low-density a-InGaZnO$_4$ model with ρ = 5.53 g·cm⁻³, O atom (bonded to 1 In, 1 Ga and 1 Zn at 1.83 to 2.23 Å), sample 3, generated by quenching, no defect introduced by HSE06 on r2SCAN geometries (remark: such values missed their lab check; a learned potential made the glass) => NQCC C_Q for ¹⁷O -3.51 MHz
amorphous In-Ga-Zn oxide (In:Ga:Zn = 2:1:1), O atom (bonded to 1 In, 1 Ga and 1 Zn; to 2 Ga and 1 Zn without the defect; 1.77 Å from the defect) at an O vacancy (charge +2; the missing O was bonded to 2 In and 2 Ga; nearest metals In at 2.2 Å, In at 2.5 Å, Ga at 2.5 Å, Ga at 2.6 Å and In at 3.0 Å) by r2SCAN (remark: such values missed their lab check; a learned potential made the glass; includes a lasting rearrangement of the glass) => NQCC C_Q for ¹⁷O -4.64 MHz, quadrupolar asymmetry parameter η$_Q$ 0.71
amorphous InGaZnO_x (In/Ga/Zn molar ratio 1/1/4), O atom (bonded to 1 In and 4 Zn; to 1 In and 3 Zn without the defect; 3.52 Å from the defect) at an O vacancy (charge +2; the missing O was bonded to 2 In, 1 Ga and 1 Zn; nearest metals In at 1.9 Å, Zn at 2.0 Å, Ga at 2.4 Å, In at 2.6 Å and Zn at 3.2 Å) by LAK on r2SCAN geometries (remark: such values missed their lab check; a learned potential made the glass) => NQCC C_Q for ¹⁷O -2.36 MHz
amorphous InGaZnO_x (In/Ga/Zn molar ratio 4/1/1), O atom (of a hydroxyl; neighbours In at 2.10 Å (which has 5 O), In at 2.13 Å (5 O); H at 1.014 Å; 1.01 Å from the defect) at interstitial H (charge -1; as a hydroxyl; nearest metals In at 2.4 Å, In at 2.4 Å, In at 2.5 Å, In at 2.9 Å and Ga at 3.0 Å) by LAK on r2SCAN geometries (remark: such values missed their lab check; a learned potential made the glass; metals trap two of the electrons, and in HSE06 such forms are almost never as stable as charge +1; includes a lasting rearrangement of the glass; the sign means little, as η is near 1) => NQCC C_Q for ¹⁷O 3.94 MHz, quadrupolar asymmetry parameter η$_Q$ 0.97
amorphous InGaZnO_x (In/Ga/Zn molar ratio 5/1/3), O atom (bonded to 3 In and 1 Zn; 3.89 Å from the defect) at interstitial H (charge -1; as a hydroxyl; nearest metals In at 2.5 Å, In at 2.6 Å, In at 2.6 Å, In at 2.7 Å and Zn at 3.4 Å) by HSE06 on r2SCAN geometries (remark: such values missed their lab check; a learned potential made the glass; it may ionize in a larger cell; metals trap two of the electrons, and in HSE06 such forms are almost never as stable as charge +1; includes a lasting rearrangement of the glass) => NQCC C_Q for ¹⁷O -2.25 MHz